LaNiPt in P-6m2, hexagonal by r²SCAN -> interband ε2 (0.5 eV) 42, interband ε2 (0.75 eV) 27, interband ε2 (1 eV) 27, interband ε2 (1.25 eV) 28, interband ε2 (1.5 eV) 29, interband ε2 (2 eV) 22
CoRhSnZr in F-43m, cubic by r²SCAN -> interband ε2 (0.5 eV) 0.01, interband ε2 (0.75 eV) 1.4, interband ε2 (1 eV) 14, interband ε2 (1.25 eV) 15, interband ε2 (1.5 eV) 14, interband ε2 (2 eV) 19